InGaZnO<sub>4</sub> in the amorphous state, Zn atom (with a share of the trapped electrons; neighbours O at 1.94, 2.03 and 2.13 Å; nearest metal Zn at 2.48 Å; 6.02 Å from the defect) at interstitial H (charge -1; as a hydroxyl; nearest metals Zn at 2.3 Å, In at 2.4 Å, Zn at 2.4 Å, Zn at 2.5 Å and Zn at 2.8 Å) by LAK ΔSCF on r2SCAN geometries (remark: not checked against measurements; a learned potential made the glass; it may ionize in a larger cell; metals trap two of the electrons, and in HSE06 such forms are almost never as stable as charge +1; includes a lasting rearrangement of the glass; without the cell's charged background, about 0.2 eV higher per unit of positive charge) => ΔE<sub>B</sub>(Zn 2p) with respect to the pristine-film Zn average -0.95 eV